Computed values

1. interstitial H in amorphous In-La-O with an In/La atomic ratio of 5/1, -1 charge state, H coordinated to two In (1.83, 2.12 Å) and one La (2.76 Å), nearest O 2.55 Å from H: DFT-r2SCAN (remark: a learned potential made the glass; this method's wavenumbers just missed their lab check) maximum harmonic vibrational wavenumber of H 1463 cm-1, Bader charge of H -0.48 e
2. substitutional H on an O site in amorphous indium tungsten oxide (In/W = 5/1), defect of charge -1, H–W/In/In bond distances 1.89/2.14/2.38 Å, distance from H to the closest O atom 2.32 Å: DFT-r2SCAN (remark: a learned potential made the glass; this method's wavenumbers just missed their lab check) maximum harmonic vibrational wavenumber of H 1404 cm-1, Bader charge of H -0.50 e